Formula & Space group & System & Theory & Remark & Result \\
\hline
O impurity at the bcc-Mo Σ11(332)[1-10] STGB & - & energetically preferred site, 0.93 nm² of boundary area per solute atom & r2SCAN & - & shortest O-Mo distance from the solute 2.01 Å; atoms-in-molecules (AIM) charge of the O solute atom -1.24 e; Voronoi cell volume of the O solute 11.3 Å3 \\
gas-phase dissociation GaCpMe2 → GaMe2 + Cp & - & - & PBE0-D3(BJ)//ωB97X-D3(BJ) & not checked against measurements & bond strength (BDE, 0 K) 2.89 eV \\
amorphous oxide of Ga and Zn in the atomic ratio 5:1 & - & Zn atom (bonded to 4 O; to 5 O without the defect; 2.21 Å from the defect) at an O vacancy (charge 0; the missing O was bonded to 2 Ga and 2 Zn; nearest metals Zn at 1.6 Å, Ga at 1.6 Å, Zn at 2.2 Å, Ga at 2.3 Å and Ga at 3.2 Å) & r2SCAN & not checked against measurements; a learned potential made the glass; with the core hole its sign may differ & initial-state zinc 1s core-electron binding energy minus its mean value in the film without defects -0.14 eV; defect-induced initial-state shift in the Zn 1s binding energy of the same atom -0.10 eV \\
2H-WS₂ & #194 & vanadium replacing W & HSE06 & this method missed its lab check & most positive thermodynamically stable charge state 0.00 e; lowest charge state that is stable -1 e \\
Si(100)-(2×1):H with H–Si–Si–H dimers & - & C atom (in C8H11O2Si; bonded to 3 H and O; one of 2 alike) of the adsorbed product of the step Si-H* + SiPh(OMe)3 → Si-SiPh(OMe)2* + MeOH, 0.85 nm⁻² coverage & HSE06 ΔSCF on r²SCAN+rVV10 geometries & its lab check passed, but had no case like this; the product may have lower forms & C 1s core-level binding energy (CLBE, from the surface's pre-adsorption vacuum level, aligned to one measured peak) 291.21 eV \\
polar orthorhombic (Pca21) HfO₂ & - & biaxial strain -1% in the (001) film plane, domain-wall-free switching along the path that swaps polar and spacer layers & LDA & not checked against measurements & polarization reversal barrier 81.5 meV per formula unit; ferroelectric polarization P_s along c, half of the total reversal 2P_s 59.6 μC cm⁻² \\
bare Rh(111) & - & C atom (bonded to H, O and 2 C) of intact adsorbed AlMe2(OiPr), coverage 1.01 per nm² & PBEsol ΔSCF on r²SCAN+rVV10 geometries & its lab check passed, but had no case like this; partly dissociated, with a bond stretched by over 18%; at best metastable, as a reacted form is lower & BE(C 1s) relative to the Fermi edge with single-line experimental calibration 285.87 eV \\
HF + Si(NH₂)₂(SiH₃)(NHSiH₃) reaction yielding SiH₃(NH₂) + SiF(NH₂)₂(SiH₃) in water & - & 1 M undissociated species in pure water, implicit solvent only & DLPNO-CCSD(T)/CBS//B3LYP-D4 plus ωB97M-V/SMD solvation & checked against only a few measurements; the continuum hydrates HF too weakly & Gibbs free energy of reaction at 25 °C -79.5 kJ/mol \\
non-crystalline In–Ga–Zn oxide with [In]:[Ga]:[Zn] = 2:1:1 & - & In atom (bonded to 6 O; 3.49 Å from the defect) at interstitial H (charge +1; as a hydroxyl; nearest metals Zn at 2.4 Å, Ga at 2.5 Å, In at 2.7 Å, Zn at 2.8 Å and Ga at 3.1 Å) & HSE06 on r²SCAN geometries & such values missed their lab check, which had only other elements; a learned potential made the glass & nuclear quadrupole interaction constant C_Q(¹¹⁵In) 248 MHz \\
amorphous oxide of In and Zn in the atomic ratio 2:1 & - & O vacancy (charge +1; the missing O was bonded to 1 In and 2 Zn; nearest metals Zn at 1.8 Å, In at 2.1 Å, Zn at 2.5 Å, In at 3.5 Å and In at 3.5 Å) & HSE06 on r²SCAN geometries & not checked against measurements; a learned potential made the glass; this form is never the stable one in HSE06 & In, Ga and H hyperfine-induced ESR width (SD of the full spectrum about its centre) 262.7 mT; square root of the second central moment of the full EPR spectrum due to In, Ga and H hyperfine interactions without the nucleus contributing most 5.6 mT; normalized participation ratio of the spin density (~170-atom cell) 0.041 \\
first transition state in the aqueous cleavage of the Ga-As bond of Ga(OH)2(H2O)-AsH2 (a cluster model of GaAs) by acid hydrolysis with H3O⁺ & - & no further explicit waters, etchant at 1 mol/L, hydrolysis; at this point: H transfer & ωB97M-V/SMD//B3LYP-D4 & - & Ga(central)–As(leaving) Wiberg index 0.84; partial charge on the central Ga from IAO population analysis 1.16 e; leaving-arsenic IAO charge 0.09 e \\
RhAl & #221 & randomly distributed Rh_Al substitutional defects, concentration 24% on the aluminum sublattice, 11.8 per 100 sites overall & PBEsol & a cell changed shape, which a film might not allow & D_calc 9.17 g/cc; volume dilatation referred to a perfect lattice of as many sites (uncertain by no less than 0.5 percentage points) 2.0 % \\
1T-PdTe₂ & - & r2SCAN-relaxed structure & r²SCAN+SOC & without dispersion, so weakly bound layers or chains may lie too far apart & (ρ₀λ)_a, constant mean free path 14.1 ×10⁻¹⁶ Ω m²; product of bulk resistivity and electron mean free path for current along c, with constant mean free path 16.4 ×10⁻¹⁶ Ω m²; ρλ (constant λ, from direction-averaged σ) 14.8 ×10⁻¹⁶ Ω m² \\
the reaction Ni(dmap)2* → Ni(CH3N(CH3)CH2C(CH3)O)(dmap)* + H* on Ni-terminated δ-Ni2Si(100) (axes b < a < c) & - & dmap: 1-dimethylamino-2-propoxide & optB88-vdW//rev-vdW-DF2 & the same calculation in rev-vdW-DF2 missed its lab check; the barrier may be too low, as DFT didn't follow the whole path & transition-state energy relative to the adsorbed reactant 1.28 eV; energy of the activated complex relative to the reactant in the gas phase -1.53 eV \\
the gas-phase dissociative ionization e⁻ + WF6(SMe2) → WF5(SMe2) + F⁺ + 2 e⁻ & - & - & ωB97M-V//ωB97X-D3(BJ) & not checked against measurements & thermochemical threshold E_th(0 K) 21.21 eV \\
amorphous oxide of In and Zn in the atomic ratio 1:2 & - & In atom (bonded to 5 O; to 6 O without the defect; 2.88 Å from the defect) at an O vacancy holding one H (charge +1; as H on metal; the missing O was bonded to 4 In; nearest metals In at 1.9 Å, In at 2.2 Å, In at 2.5 Å, Zn at 2.9 Å and In at 2.9 Å) & HSE06 on r²SCAN geometries & such values missed their lab check, which had only other elements; a learned potential made the glass & nuclear quadrupole interaction constant C_Q(¹¹⁵In) 243 MHz \\